DFT results

[PBEsol] Y2Ge3 (Immm), (001) surface, 12.5 Å film: density of states within about 0.2 eV of the Fermi level = 0.625 states/eV per atom
[r2SCAN+SOC] Sc4GaAlN2 (#187): density of states within about 0.2 eV of the Fermi level = 0.522 states/eV per atom